{"formula": "rhombohedral Sr₂NiRh₃", "sg": "R3̄m", "case": "(0001) surface", "xc": "r2SCAN", "H₂O adsorption energy ΔE_ads in the molecular state from r2SCAN [eV]": -0.91}
{"formula": "rhombohedral Hf₅N₄", "sg": "R3̄m", "case": "(101̄10) surface", "xc": "r2SCAN", "H₂O adsorption energy ΔE_ads in the molecular state from r2SCAN [eV]": -0.97}
{"formula": "shandite-type Pd₃Tl₂S₂", "case": "(0001) surface", "xc": "r2SCAN", "H₂O adsorption energy ΔE_ads in the molecular state from r2SCAN [eV]": -0.49}
{"formula": "monoclinic Ag₂Te₂S", "sg": "C2/m", "case": "(001) surface", "xc": "r2SCAN", "H₂O adsorption energy ΔE_ads in the molecular state from r2SCAN [eV]": -0.26}
{"formula": "rhombohedral Hf₃N", "sg": "R3̄c", "case": "(112̄3) surface", "xc": "r2SCAN", "H₂O adsorption energy ΔE_ads in the molecular state from r2SCAN [eV]": -1.06}
{"formula": "orthorhombic PrCuGe₂", "sg": "Cmcm", "case": "(131) surface", "xc": "r2SCAN", "H₂O adsorption energy ΔE_ads in the molecular state from r2SCAN [eV]": -0.80}
{"formula": "monoclinic V₅Se₄", "sg": "C2/m", "case": "(201̄) surface", "xc": "r2SCAN", "H₂O adsorption energy ΔE_ads in the molecular state from r2SCAN [eV]": -0.86}
{"formula": "hexagonal Hf₅Al₃C", "sg": "P6₃/mcm", "case": "(101̄0) surface", "xc": "r2SCAN", "H₂O adsorption energy ΔE_ads in the molecular state from r2SCAN [eV]": -0.96}
{"formula": "Pd2As", "sg": "P-62m", "case": "(11-21) surface", "xc": "r2SCAN", "H₂O adsorption energy ΔE_ads in the molecular state from r2SCAN [eV]": -0.31}
{"formula": "MgPtIn", "sg": "F-43m", "case": "(111) surface", "xc": "r2SCAN", "H₂O adsorption energy ΔE_ads in the molecular state from r2SCAN [eV]": -0.81}
{"formula": "orthorhombic Ir₃Ge₂", "sg": "Cmcm", "case": "(130) surface", "xc": "r2SCAN", "H₂O adsorption energy ΔE_ads in the molecular state from r2SCAN [eV]": -0.84}
{"formula": "tetragonal BaCdSn₃", "sg": "I4mm", "case": "(112) surface", "xc": "r2SCAN", "H₂O adsorption energy ΔE_ads in the molecular state from r2SCAN [eV]": -0.65}